Simulation summary

1. GaAl2PAs2 (P3m1), S incorporated on the As sublattice (S_As) (next to 4 Al), 1 in every 8 substituted: DFT-PBE (remark: doubtful: it includes the strain energy of another functional's geometry) substitution energy E_sub 0.16 eV